crystal; space group; case; functional; remark; result
Al3NO7; R3m; -; MACE-MPA-0 (machine-learned potential); -; lowest zone-center optical phonon frequency (negative if imaginary) -78.24 cm^-1
CdBe3S3Te; R3m; -; PBEsol; -; lowest zone-center optical phonon frequency (negative if imaginary) 83.78 cm^-1
cadmium metaborate (CdB2O4); I4/m; -; PBEsol; -; lowest zone-center optical phonon frequency (negative if imaginary) 52.03 cm^-1
MgY2Ni4Si3; P-4m2; -; PET-OMat-S (machine-learned potential); -; lowest zone-center optical phonon frequency (negative if imaginary) 90.76 cm^-1
MgCu7O8; Cm; -; SevenNet-l3i5 (machine-learned potential); doubtful: it relaxed to a cell whose proportions differ from the given one's by over 8%; lowest zone-center optical phonon frequency (negative if imaginary) 21.99 cm^-1
SnGeSi8; Imm2; -; GFN1-xTB (tight binding); -; lowest zone-center optical phonon frequency (negative if imaginary) 44.88 cm^-1
Li3SbSSe3; R3m; -; r2SCAN; -; lowest zone-center optical phonon frequency (negative if imaginary) 59.20 cm^-1
β-indium monoselenide; -; -2% biaxial strain in the (0001) plane; r2SCAN+D3(BJ); -; lowest zone-center optical phonon frequency (negative if imaginary) 16.20 cm^-1
Sc6O6SeS2; P-31m; -; MACE-MPA-0 (machine-learned potential); -; lowest zone-center optical phonon frequency (negative if imaginary) 137.2 cm^-1
YTiNO2; I2_12_12_1; -; PBEsol; -; "lowest zone-center optical phonon frequency (negative if imaginary) 34.15 cm^-1; average ε∞ 8.120; mean long-wavelength refractive index 2.850"
FePd3Ni4; I4/mmm; -; EAM (force field); -; lowest zone-center optical phonon frequency (negative if imaginary) 104.6 cm^-1
Sc2Rh4ZnGe; R-3m; -; PET-OMat-S (machine-learned potential); -; lowest zone-center optical phonon frequency (negative if imaginary) 108.5 cm^-1